Computed values

Task: estimate the r²SCAN result for Cs3Cu2I (space group P4/mmm) (on the lattice of Cs3Au2I).
Answer: bulk modulus 11 GPa

Q: What does r²SCAN give for RbTlP (space group C2/m)?
A: The shear modulus (Hill average) is 17.18 GPa, the Young's modulus (Hill average) is 42.16 GPa, the Poisson's ratio (Hill average) is 0.227, the longitudinal speed of sound in a polycrystal is 2.884 km/s, the transverse speed of sound in a polycrystal is 1.714 km/s and the elastic Debye temperature is 181.1 K.

Task: estimate the r²SCAN result for Au2Sn3Pb (space group P-4m2) (remark: doubtful: the k-mesh, or the interpolation on it, may be too coarse).
Answer: density of states within about 0.4 eV of the Fermi level 0.540 states/eV per atom

Q: What does LDA give for RbTlCu2H4 (space group F-43m)?
A: The calculated band gap is 1.36 eV.

Task: estimate the r²SCAN result for LiMgLa2Rh2Si4 (space group C222).
Answer: lattice constant a 5.950 Å, lattice constant b 10.39 Å, lattice constant c 5.955 Å, density 5.659 g/cm³ and mean distance to the nearest neighbour 2.618 Å

Task: estimate the GGA-PBEsol result for TiWN (space group P4/nmm).
Answer: density of states within about 0.2 eV of the Fermi level 0.649 states/eV per atom, shear modulus (Hill average) 125.3 GPa, Young's modulus (Hill average) 326.4 GPa, elastic constant C11 427.8 GPa, elastic constant C12 128.3 GPa and elastic constant C13 228.1 GPa

Q: What does PBEsol0 give for Cu3AgGa2Al2Te8 (space group C2) (+0.8% biaxial strain in the (001) plane)?
A: The calculated band gap is 1.50 eV.

Task: estimate the GGA-PBEsol result for Co2Pt2Ni3Al7 (space group P4/mmm) (-2% biaxial strain in the (001) plane).
Answer: calculated band gap 0.00 eV